| Formula | Theory | Remark | Result |
|---|---|---|---|
| InP(110) on cubic SrZrO3(110) | r2SCAN+rVV10 with HSE06 band edges | - | VBM of InP relative to SrZrO3 2.79 eV; CBM of InP relative to SrZrO3 -0.681 eV |
| ε-GaSe(0001) on MgSe(100) | r2SCAN+rVV10 with HSE06 band edges | - | VBM of GaSe relative to MgSe 0.0139 eV; CBM of GaSe relative to MgSe -0.742 eV |
| P4/nmm ZrSiS(001) on P-31m InSiTe3(0001) | r2SCAN+rVV10 | this method failed a lab check: work of separation | interfacial work of separation 0.324 J/m2 |
| 2D heterostructure HgI2/PtSe2 | HSE06 with r2SCAN's spin-orbit shift | - | computed band gap of PtSe2 1.74 eV; computed band gap of HgI2 2.56 eV |
| cubic LaAlO3(100) on a RbI(100) substrate | r2SCAN+rVV10 | - | interfacial work of separation 0.460 J/m2; d_min (film–substrate) 2.52 Å; interfacial dipole shift 0.665 eV |
| AlGaAs2(100) [zincblende (110)] on a PbSe(100) substrate | r2SCAN+rVV10 | - | interfacial work of separation 0.501 J/m2; d_min (film–substrate) 2.43 Å; interfacial dipole shift 1.11 eV |
| WB(001) on a ScPt3(100) substrate | r2SCAN+rVV10 | - | interfacial work of separation 4.24 J/m2; d_min (film–substrate) 2.10 Å; ΔΦ (WB relative to ScPt3) -0.607 eV |
| BaHCl(001) on Si(100) | r2SCAN+rVV10 with HSE06 band edges | - | VBM of BaHCl relative to Si -2.17 eV; CBM of BaHCl relative to Si 1.14 eV |
| MgMoN2(10-12) on a BaSrTi2O6(110) [perovskite (100)] substrate | r2SCAN+rVV10 | - | interfacial work of separation 2.11 J/m2; d_min (film–substrate) 2.02 Å; interfacial dipole shift 0.657 eV |
| TeO3(01-12) on a trigonal SiO2(10-10) substrate | r2SCAN+rVV10 | - | d_min (film–substrate) 1.63 Å |
| InGaO3(10-10) on Pb3O4(110) | r2SCAN+rVV10 with HSE06 band edges | - | VBM of InGaO3 relative to Pb3O4 -0.716 eV; CBM of InGaO3 relative to Pb3O4 0.839 eV |
| AlAs/AlP on GaAs(001) | HSE06 + SOC | - | CBM of AlP relative to AlAs -0.427 eV; VBM of AlAs relative to AlP 0.342 eV; computed band gap of AlAs 1.97 eV; computed band gap of AlP 1.89 eV |